Compound; Case; Method; Remark; Mean effective co-ordination number of calcium; Average Ca bond length [Å]; Mean QTAIM charge of Ca [e]; Distance from the O vacancy to the nearest Ca atom [Å]; Mean Δ(bond vector) far from dopants [Å]
unsupported (001) nanosheet comprising 6 cationic layers of m-Hf₀.₅Zr₀.₅O₂ (P21/c); layer-ordered Hf/Zr, (2×1) surface cell, no adsorbates, 1 Ca on Hf sites with 1 O vacancy per 53 Å² cell, dopants in the first cation layer on the face with the lower pre-doping vacuum level; r2SCAN+rVV10; not checked against measurements; 4.0; 2.290; 1.60; 2.88; 0.02